Calculated properties

Within ωB97M-V/SMD//B3LYP-D4, the first intermediate in the aqueous oxidation of the Si-Ge bond of SiH2(OH)-GeH3 (a cluster model of SiGe) by peracetic acid with HF (3 further explicit waters, etchant at 1 mol/L, its parts already together, multistep oxidation; at this point: adduct) is found to have a Wiberg bond order between the central Si and the leaving Ge of 0.97, a q$_{IAO}$(central Si) of 0.92 e, an IAO charge q(Ge) of the leaving atom of 0.18 e and a Wiberg bond order (WBO) of the new silicon–fluorine bond of 0.49. the second transition state in the aqueous oxidation of the Si-Ge bond of SiH2(GeH3)-GeH3 (a cluster model of SiGe) by HO2⁻ (no further explicit waters, etchant at 1 mol/L, multistep oxidation; at this point: Ge-O forms, Si-Ge breaks and O-O breaks) was studied in ωB97M-V/SMD//B3LYP-D4, where its Wiberg bond order between the central Si and the leaving Ge equals 0.57, its q$_{IAO}$(central Si) equals 0.68 e and its IAO charge q(Ge) of the leaving atom equals 0.06 e. Within ωB97M-V/SMD//B3LYP-D4, the Si(OH)$_{3}$-GeH$_{3}$ cluster model of SiGe at the second transition state of silicon–germanium bond scission by NH$_{2}$O⁻ in aqueous medium (3 further explicit waters, etchant at 1 mol/L, associative path; at this point: Si-Ge breaks) is found to have a Wiberg bond order between the central Si and the leaving Ge of 0.34, a q$_{IAO}$(central Si) of 1.80 e and an IAO charge q(Ge) of the leaving atom of -0.30 e. the second intermediate formed when F⁻ cleaves the Si-Ge bond of SiF$_{3}$-Ge(SiH$_{3}$)$_{3}$ (cluster model of SiGe) in water (3 further explicit waters, etchant at 1 mol/L, associative path; at this point: adduct) was studied in ωB97M-V/SMD//B3LYP-D4, where its Wiberg bond order between the central Si and the leaving Ge equals 0.70, its q$_{IAO}$(central Si) equals 1.79 e, its IAO charge q(Ge) of the leaving atom equals -0.40 e and its Wiberg bond order (WBO) of the new silicon–oxygen bond equals 0.36.